Q: What does MS-B86bl give for Ca<sub>2</sub>BiSb(11-20) surface in R3m, No. 160 (9.8 Å thick) (remark: doubtful: it includes the strain energy of another functional's geometry)?
A: The surface energy σ is 0.62 J/m².

Q: What does vdW-DF2 give for SrGa<sub>5</sub>(11-20) surface in P6/mmm, No. 191 (4.6 Å thick) (remark: doubtful: it includes the strain energy of another functional's geometry)?
A: The surface energy σ is 0.25 J/m².

Task: estimate the HISS result for Au<sub>2</sub>SnBi(001) surface in Pmmn, No. 59 (7.8 Å thick) (remark: doubtful: it includes the strain energy of another functional's geometry).
Answer: surface energy σ 0.37 J/m²

Q: What does MACE-MPA-0 (machine-learned potential) give for UPt(11-20) surface in R-3m, No. 166 (7.1 Å thick)?
A: The surface energy σ is 1.56 J/m².

Task: estimate the WC result for WNi<sub>2</sub>Cu(110) surface in P4/mmm, No. 123 (7.5 Å thick) (remark: doubtful: it includes the strain energy of another functional's geometry).
Answer: surface energy σ 2.71 J/m²

Task: estimate the HSE06 hybrid DFT result for K<sub>2</sub>MgH<sub>4</sub>(001) surface in I4/mmm, No. 139 (20.1 Å thick).
Answer: surface energy σ 0.12 J/m²

Q: What does r2SCAN meta-GGA give for BaAlSiF(100) surface in P4/nmm, No. 129 (4.2 Å thick)?
A: The surface energy σ is 0.77 J/m².

Q: What does DFT-LDA give for MgScRhZn(110) surface in F-43m, No. 216 (4.5 Å thick) (remark: doubtful: it includes the strain energy of another functional's geometry)?
A: The surface energy σ is 1.52 J/m².

Q: What does SevenNet-l3i5 (machine-learned potential) give for Ti<sub>2</sub>Mo<sub>2</sub>N<sub>3</sub>(100) surface in I4/mmm, No. 139 (4.2 Å thick)?
A: The surface energy σ is 1.18 J/m².

Q: What does DFT (PBEsol) give for the (010) facet of Cd<sub>2</sub>SnO<sub>4</sub> (cadmium stannate) in C2/m, No. 12 (8.2 Å thick)?
A: The surface energy σ is 0.99 J/m².

Task: estimate the r2SCAN meta-GGA result for Rb<sub>2</sub>TcCl<sub>2</sub>Br<sub>4</sub>(101) surface in I4/mmm, No. 139 (5.8 Å thick).
Answer: surface energy σ 0.10 J/m²

Q: What does PET-OMat-S (machine-learned potential) give for V<sub>4</sub>Cr<sub>2</sub>Mn<sub>3</sub>(0001) surface in P-3m1, No. 164 (14.9 Å thick)?
A: The surface energy σ is 3.25 J/m².

Q: What does DFT (PBEsol) give for Au<sub>2</sub>Cu(010) surface in Pnma, No. 62 (6.0 Å thick)?
A: The surface energy σ is 1.34 J/m².

Q: What does PET-MAD-S 1.6 (machine-learned potential) give for Ir<sub>4</sub>CuAl<sub>5</sub>(110) surface in P4/mmm, No. 123 (8.4 Å thick)?
A: The surface energy σ is 2.00 J/m².

Q: What does HSE06 hybrid DFT give for SrAuCuGe<sub>2</sub>(100) surface in I-4m2, No. 119 (8.7 Å thick) (remark: doubtful: it includes the strain energy of another functional's geometry)?
A: The surface energy σ is 0.91 J/m².

Task: estimate the PET-OMat-S (machine-learned potential) result for Sc<sub>4</sub>Ag<sub>2</sub>CuAl(11-20) surface in R-3m, No. 166 (4.7 Å thick).
Answer: surface energy σ 1.09 J/m²

Q: What does rMS-RPBEl give for Sc<sub>3</sub>Ga<sub>2</sub>N<sub>5</sub>(010) surface in Immm, No. 71 (8.9 Å thick) (remark: doubtful: it includes the strain energy of another functional's geometry)?
A: The surface energy σ is 0.82 J/m².

Task: estimate the DFT-LDA result for the (101) surface of CaPd4Sn2 in I4/mcm (14.5 Å film) (remark: doubtful: it includes the strain energy of another functional's geometry).
Answer: surface energy σ 1.44 J/m²

Task: estimate the r2SCAN+rVV10 result for VCo<sub>3</sub>Ni<sub>3</sub>(0001) surface in P6<sub>3</sub>/m, No. 176 (10.0 Å thick) (remark: doubtful: it includes the strain energy of another functional's geometry).
Answer: surface energy σ 2.72 J/m²

Q: What does HSE06 hybrid DFT give for Cu<sub>2</sub>AlBS<sub>4</sub>(100) surface in I-4, No. 82 (5.1 Å thick) (remark: doubtful: the cells may differ in a second way, such as a distortion that only some of them made, so their differences needn't come from the stated change)?
A: The surface energy σ is 0.75 J/m².

Q: What does vdW-DF give for the (100) surface of Zr2Ni2Sn in P42/mnm (14.0 Å film) (remark: doubtful: it includes the strain energy of another functional's geometry)?
A: The surface energy σ is 1.78 J/m².

Task: estimate the DFT (PBEsol) result for BaYb<sub>2</sub>NiO<sub>5</sub>(100) surface in Immm, No. 71 (3.7 Å thick).
Answer: surface energy σ 1.11 J/m²

Q: What does r2SCAN+SOC give for the AgNbSe3 (100) surface in No. 63 (thickness t = 3.5 Å) (remark: doubtful: it includes the strain energy of another functional's geometry)?
A: The surface energy σ is 0.45 J/m².

Task: estimate the DFT (PBEsol) result for ScPt<sub>3</sub>Al<sub>2</sub>(10-10) surface in P6<sub>3</sub>/mmc, No. 194 (7.4 Å thick).
Answer: surface energy σ 2.09 J/m²